Calculated properties

Fe₂CaBaO₆ (space group P4/mmm), non-spin-polarized by GGA-PBEsol (remark: doubtful) -> lattice parameter c 7.259 Å
W2Mo2Ge3Si5 (space group Pm) by optB88-vdW -> E_form -0.03 eV atom⁻¹
InScYN₃ (space group Cmcm) by GGA-PBEsol -> E_form -1.23 eV atom⁻¹
BaSrZrGeO6 (space group F-43m) by SCAN (remark: doubtful) -> m_h* (harmonic average over directions) 1.206 m₀
As₂Sb₂STe₅, sheet by optB88-vdW -> E_form 0.02 eV atom⁻¹
quartz (silica) (space group P3₁21), -1.5% equibiaxial strain in (0001), other strain components zero by GGA-PBE -> CBM effective mass 0.49 m₀ [measured: SiO2 (amorphous): electron mass = 0.5 m_e (film, tunnelling effective mass, thermally grown thin oxide, Fowler-Nordheim tunnelling)]
ReMoSe₄, sheet by r2SCAN meta-GGA -> E_vac − E_F 4.47 eV
rock-salt indium phosphide by GFN1-xTB (tight binding) -> bulk modulus 100 GPa [measured: bulk modulus = 130 GPa (NaCl, high-pressure phase, extrapolated to zero pressure, ADXD)]
Al₂Ga₂PAs₃ (space group P-4m2), biaxial ε_∥ = -0.5%, (001) plane by GGA-PBEsol -> calculated direct gap E_g,dir 1.139 eV
CdZnS2 (space group P-4m2), -4.5% uniaxial strain along [100], other dimensions held by GW (G0W0@PBE) -> calculated band-gap energy 2.20 eV
ZnSn₂CaSe₄ (space group P4mm), 4 GPa by DFT-LDA -> DOS within ~0.2 eV of E_F 0.221 states/eV per atom
ScIn₂P₂Bi (space group P-6m2) by PBE+D3(BJ) -> theoretical density 5.123 g/cm^3, mean nearest-neighbour distance 2.711 Å, unit-cell parameter a 4.656 Å, lattice parameter c 9.418 Å, average of the 5 shortest interatomic distances from the Bi site 2.886 Å